Computed values

At the the Boltzmann equation for a metal (r2SCAN, scaled by Ziman's formula, with PBEsol's spin-orbit correction) level, tetragonal ScHfN<sub>2</sub> (scandium hafnium nitride) (space group I4<sub>1</sub>/amd) shows an electrical resistivity due to phonon scattering at 77 K in the Ziman approximation, using r2SCAN with any correction for spin-orbit interaction of 0.79 uOhm cm.

According to the Boltzmann equation for a metal (r2SCAN, scaled by Ziman's formula, with PBEsol's spin-orbit correction), trigonal intermetallic Cs<sub>2</sub>Au<sub>5</sub>In<sub>8</sub> (space group P-3m1) (spin-orbit: if heavy) has an electrical resistivity due to phonon scattering at 77 K in the Ziman approximation, using r2SCAN with any correction for spin-orbit interaction of 8.31 uOhm cm.

At the the Boltzmann equation for a metal (r2SCAN, scaled by Ziman's formula, with PBEsol's spin-orbit correction) level, tetragonal Hf<sub>2</sub>MoTe<sub>2</sub> (hafnium molybdenum telluride) (space group I4/mmm) (spin-orbit: if heavy) shows an electrical resistivity due to phonon scattering at 77 K in the Ziman approximation, using r2SCAN with any correction for spin-orbit interaction of 21.34 uOhm cm.

At the the Boltzmann equation for a metal (r2SCAN, scaled by Ziman's formula, with PBEsol's spin-orbit correction) level, Ir8ZnAl7 (space group Pm-3m) (spin-orbit: if heavy) shows an electrical resistivity due to phonon scattering at 77 K in the Ziman approximation, using r2SCAN with any correction for spin-orbit interaction of 0.31 uOhm cm.

At the the Boltzmann equation for a metal (r2SCAN, scaled by Ziman's formula, with PBEsol's spin-orbit correction) level, orthorhombic LuHf<sub>2</sub>Be<sub>2</sub>Ge<sub>2</sub> (lutetium hafnium beryllium germanide) (space group Immm) (spin-orbit: if heavy) shows an electrical resistivity due to phonon scattering at 77 K in the Ziman approximation, using r2SCAN with any correction for spin-orbit interaction of 3.47 uOhm cm.

According to the Boltzmann equation for a metal (r2SCAN, scaled by Ziman's formula, with PBEsol's spin-orbit correction), rhombohedral Hf<sub>2</sub>ZrB<sub>2</sub>C<sub>2</sub> (space group R3m) (spin-orbit: if heavy) has an electrical resistivity due to phonon scattering at 77 K in the Ziman approximation, using r2SCAN with any correction for spin-orbit interaction of 1.01 uOhm cm.

According to the Boltzmann equation for a metal (r2SCAN, scaled by Ziman's formula, with PBEsol's spin-orbit correction), tetragonal La<sub>3</sub>Bi<sub>2</sub>Te<sub>3</sub> (lanthanum bismuth telluride) (space group P4/nmm) (spin-orbit: if heavy) has an electrical resistivity due to phonon scattering at 77 K in the Ziman approximation, using r2SCAN with any correction for spin-orbit interaction of 6.82 uOhm cm.

At the the Boltzmann equation for a metal (r2SCAN, scaled by Ziman's formula, with PBEsol's spin-orbit correction) level, cubic intermetallic LuScAl<sub>6</sub> (space group Fm-3m) (spin-orbit: if heavy) shows an electrical resistivity due to phonon scattering at 77 K in the Ziman approximation, using r2SCAN with any correction for spin-orbit interaction of 0.60 uOhm cm.

According to the Boltzmann equation for a metal (r2SCAN, scaled by Ziman's formula, with PBEsol's spin-orbit correction), Zr2Sn (space group I4/mcm) (spin-orbit: if heavy) has an electrical resistivity due to phonon scattering at 77 K in the Ziman approximation, using r2SCAN with any correction for spin-orbit interaction of 5.25 uOhm cm.

According to the Boltzmann equation for a metal (r2SCAN, scaled by Ziman's formula, with PBEsol's spin-orbit correction), rhombohedral Ca<sub>2</sub>Th<sub>2</sub>N<sub>3</sub> (calcium thorium nitride) (space group R-3m) (spin-orbit: if heavy) has an electrical resistivity due to phonon scattering at 77 K in the Ziman approximation, using r2SCAN with any correction for spin-orbit interaction of 4.15 uOhm cm.

According to the Boltzmann equation for a metal (r2SCAN, scaled by Ziman's formula, with PBEsol's spin-orbit correction), In3AsTe2 (space group P-3m1) (spin-orbit: if heavy) has an electrical resistivity due to phonon scattering at 77 K in the Ziman approximation, using r2SCAN with any correction for spin-orbit interaction of 3.18 uOhm cm.

At the the Boltzmann equation for a metal (r2SCAN, scaled by Ziman's formula, with PBEsol's spin-orbit correction) level, hexagonal Y<sub>2</sub>BiTe (yttrium bismuth telluride) (space group P6<sub>3</sub>/mmc) (spin-orbit: if heavy) shows an electrical resistivity due to phonon scattering at 77 K in the Ziman approximation, using r2SCAN with any correction for spin-orbit interaction of 7.06 uOhm cm.

According to the Boltzmann equation for a metal (r2SCAN, scaled by Ziman's formula, with PBEsol's spin-orbit correction), orthorhombic RbTi<sub>4</sub>Ge<sub>4</sub>Te<sub>4</sub> (space group Cmmm) (spin-orbit: if heavy) has an electrical resistivity due to phonon scattering at 77 K in the Ziman approximation, using r2SCAN with any correction for spin-orbit interaction of 3.56 uOhm cm.

According to the Boltzmann equation for a metal (r2SCAN, scaled by Ziman's formula, with PBEsol's spin-orbit correction), orthorhombic intermetallic Y<sub>3</sub>Pd<sub>7</sub>Au<sub>2</sub> (space group Cmmm) (spin-orbit: if heavy) has an electrical resistivity due to phonon scattering at 77 K in the Ziman approximation, using r2SCAN with any correction for spin-orbit interaction of 1.16 uOhm cm.

According to the Boltzmann equation for a metal (r2SCAN, scaled by Ziman's formula, with PBEsol's spin-orbit correction), Zr3Os4Al (space group R-3m) (spin-orbit: if heavy) has an electrical resistivity due to phonon scattering at 77 K in the Ziman approximation, using r2SCAN with any correction for spin-orbit interaction of 2.37 uOhm cm.

According to the Boltzmann equation for a metal (r2SCAN, scaled by Ziman's formula, with PBEsol's spin-orbit correction), tetragonal NbGeSb (space group P4/nmm) (spin-orbit: if heavy) has an electrical resistivity due to phonon scattering at 77 K in the Ziman approximation, using r2SCAN with any correction for spin-orbit interaction of 5.89 uOhm cm.

At the the Boltzmann equation for a metal (r2SCAN, scaled by Ziman's formula, with PBEsol's spin-orbit correction) level, orthorhombic TaV<sub>2</sub>P (tantalum vanadium phosphide) (space group Cmcm) shows an electrical resistivity due to phonon scattering at 77 K in the Ziman approximation, using r2SCAN with any correction for spin-orbit interaction of 3.97 uOhm cm.

At the the Boltzmann equation for a metal (r2SCAN, scaled by Ziman's formula, with PBEsol's spin-orbit correction) level, tetragonal intermetallic SrAuIn<sub>6</sub> (space group P4/mmm) shows an electrical resistivity due to phonon scattering at 77 K in the Ziman approximation, using r2SCAN with any correction for spin-orbit interaction of 5.30 uOhm cm.

According to the Boltzmann equation for a metal (r2SCAN, scaled by Ziman's formula, with PBEsol's spin-orbit correction), tetragonal HfTaSi<sub>2</sub>AsSe (space group P4mm) (spin-orbit: if heavy) has an electrical resistivity due to phonon scattering at 77 K in the Ziman approximation, using r2SCAN with any correction for spin-orbit interaction of 5.09 uOhm cm.

At the the Boltzmann equation for a metal (r2SCAN, scaled by Ziman's formula, with PBEsol's spin-orbit correction) level, hexagonal tungsten carbide shows an electrical resistivity due to phonon scattering at 77 K in the Ziman approximation, using r2SCAN with any correction for spin-orbit interaction of 0.96 uOhm cm.

At the the Boltzmann equation for a metal (r2SCAN, scaled by Ziman's formula, with PBEsol's spin-orbit correction) level, rhombohedral Hf<sub>3</sub>Al<sub>3</sub>C<sub>5</sub> (hafnium aluminum carbide) (space group R3m) (spin-orbit: if heavy) shows an electrical resistivity due to phonon scattering at 77 K in the Ziman approximation, using r2SCAN with any correction for spin-orbit interaction of 2.26 uOhm cm.

At the the Boltzmann equation for a metal (r2SCAN, scaled by Ziman's formula, with PBEsol's spin-orbit correction) level, orthorhombic Sc<sub>4</sub>TaN<sub>5</sub> (scandium tantalum nitride) (space group Immm) shows an electrical resistivity due to phonon scattering at 77 K in the Ziman approximation, using r2SCAN with any correction for spin-orbit interaction of 7.74 uOhm cm.

At the the Boltzmann equation for a metal (r2SCAN, scaled by Ziman's formula, with PBEsol's spin-orbit correction) level, CsHf3Bi4Te (space group P6/mmm) (spin-orbit: if heavy) shows an electrical resistivity due to phonon scattering at 77 K in the Ziman approximation, using r2SCAN with any correction for spin-orbit interaction of 16.81 uOhm cm.

According to the Boltzmann equation for a metal (r2SCAN, scaled by Ziman's formula, with PBEsol's spin-orbit correction), trigonal Pt<sub>3</sub>Te<sub>4</sub> (platinum telluride) (space group P-3m1) (spin-orbit: if heavy) has an electrical resistivity due to phonon scattering at 77 K in the Ziman approximation, using r2SCAN with any correction for spin-orbit interaction of 6.81 uOhm cm.

At the the Boltzmann equation for a metal (r2SCAN, scaled by Ziman's formula, with PBEsol's spin-orbit correction) level, rhombohedral intermetallic CsAuZn<sub>2</sub> (space group R3m) (spin-orbit: if heavy) shows an electrical resistivity due to phonon scattering at 77 K in the Ziman approximation, using r2SCAN with any correction for spin-orbit interaction of 5.48 uOhm cm.

At the the Boltzmann equation for a metal (r2SCAN, scaled by Ziman's formula, with PBEsol's spin-orbit correction) level, rhombohedral Lu<sub>2</sub>SbTe (space group R-3m) (spin-orbit: if heavy) shows an electrical resistivity due to phonon scattering at 77 K in the Ziman approximation, using r2SCAN with any correction for spin-orbit interaction of 4.44 uOhm cm.

According to the Boltzmann equation for a metal (r2SCAN, scaled by Ziman's formula, with PBEsol's spin-orbit correction), rhombohedral ordered Hf<sub>0.5</sub>Zr<sub>0.5</sub>As (space group R-3m) (spin-orbit: if heavy) has an electrical resistivity due to phonon scattering at 77 K in the Ziman approximation, using r2SCAN with any correction for spin-orbit interaction of 9.52 uOhm cm.

At the the Boltzmann equation for a metal (r2SCAN, scaled by Ziman's formula, with PBEsol's spin-orbit correction) level, Ta3B4 (space group Immm) (spin-orbit: if heavy) shows an electrical resistivity due to phonon scattering at 77 K in the Ziman approximation, using r2SCAN with any correction for spin-orbit interaction of 1.20 uOhm cm.

According to the Boltzmann equation for a metal (r2SCAN, scaled by Ziman's formula, with PBEsol's spin-orbit correction), hexagonal Ti<sub>5</sub>Sn<sub>3</sub>O (titanium tin oxide) (space group P6<sub>3</sub>/mcm) (spin-orbit: if heavy) has an electrical resistivity due to phonon scattering at 77 K in the Ziman approximation, using r2SCAN with any correction for spin-orbit interaction of 10.86 uOhm cm.

According to the Boltzmann equation for a metal (r2SCAN, scaled by Ziman's formula, with PBEsol's spin-orbit correction), orthorhombic intermetallic PdAgAu (space group Cmmm) (spin-orbit: if heavy) has an electrical resistivity due to phonon scattering at 77 K in the Ziman approximation, using r2SCAN with any correction for spin-orbit interaction of 0.64 uOhm cm.

According to the Boltzmann equation for a metal (r2SCAN, scaled by Ziman's formula, with PBEsol's spin-orbit correction), hexagonal ScHf<sub>2</sub>B<sub>2</sub>N<sub>2</sub> (space group P6<sub>3</sub>/mmc) (spin-orbit: if heavy) has an electrical resistivity due to phonon scattering at 77 K in the Ziman approximation, using r2SCAN with any correction for spin-orbit interaction of 2.56 uOhm cm.

According to the Boltzmann equation for a metal (r2SCAN, scaled by Ziman's formula, with PBEsol's spin-orbit correction), tetragonal Mg<sub>8</sub>GeSb (space group P4mm) (spin-orbit: if heavy) has an electrical resistivity due to phonon scattering at 77 K in the Ziman approximation, using r2SCAN with any correction for spin-orbit interaction of 1.81 uOhm cm.